DFT results

Compound  Case  Functional  Remark  Result
polar o-phase (Pca21) Hf0.5Zr0.5O2(001) with RuAl(110) top and bottom contacts shorted together  8 cation planes thick, ordered alloy, CsCl-type RuAl strained to fit the film, abrupt single-domain model, polarization counted from cubic fluorite, with 1/2 O removed and 1/2 F added for each outermost cation at its top interface  TASK on r2SCAN+rVV10 geometries  not checked against measurements; such voltages were far off in lab checks, mostly with the wrong sign  top-minus-bottom electron barrier asymmetry at D = 0, expressed as a voltage 0.17 V
zinc oxide (ZnO)  sodium–vacancy defect pair (Na_Zn–v_O), charge 0, spin 1/2, about Cs symmetry, nucleus: Zn with 3 O at 1.93 Å, 3.36 Å from the atom with the most spin  HSE06  this charge is never the stable one; the isotropic part lacks core polarization  ⁶⁷Zn HFC tensor eigenvalue of least magnitude 60.2 MHz; middle ⁶⁷Zn A-tensor principal value (ordered by magnitude) 60.3 MHz; ⁶⁷Zn A-tensor principal value (largest by magnitude) 77.7 MHz